With r²SCAN+D4, we obtain for C<sub>3</sub>S<sub>2</sub>Cl<sub>3</sub>F (P-1, no. 2) an E<sub>f</sub> of -0.25 eV per atom.

Experimentally, Ag2Se (P212121) has a formation enthalpy of -37.67 kJ/mol. With GGA-PBE, we obtain for Ag2Se (P63/mmc) an E<sub>f</sub> of 0.06 eV per atom.

In the lab, BaWO4 (I41/a) shows a formation enthalpy of -407 kcal/mol (298 K). Calculations on barium tungstate (Cmcm, no. 63) with r²SCAN yield an E<sub>f</sub> of -2.82 eV per atom.

With r²SCAN, we obtain for Pt<sub>3</sub>VO<sub>8</sub> (P2/m, no. 10) an E<sub>f</sub> of -1.14 eV per atom.

With r²SCAN, we obtain for Mn<sub>6</sub>Ir<sub>2</sub>N (P4/mmm, no. 123) an E<sub>f</sub> of -0.44 eV per atom.

Calculations on Ag4Mn3O8 (P4332) with r²SCAN+U yield an E<sub>f</sub> of -1.17 eV per atom.

With HSE, we obtain for Lu<sub>2</sub>BeO<sub>4</sub> (I4/mmm, no. 139) an E<sub>f</sub> of -3.22 eV per atom.

With r²SCAN, we obtain for Sc<sub>3</sub>Ta<sub>2</sub>N<sub>4</sub> (P-3m1, no. 164) an E<sub>f</sub> of -1.82 eV per atom.

With r²SCAN+U, we obtain for Rb<sub>2</sub>NiO<sub>3</sub> (P-1, no. 2) an E<sub>f</sub> of -1.17 eV per atom.

With HSE06+D3, we obtain for CsAgCl<sub>3</sub> (I4/mmm, no. 139) an E<sub>f</sub> of -1.25 eV per atom.

With r²SCAN+rVV10, we obtain for K2LuTe2Cl (P63/mmc) an E<sub>f</sub> of -1.80 eV per atom.

Calculations on Na2PtI6 (R3) with r²SCAN+rVV10 yield an E<sub>f</sub> of -0.73 eV per atom.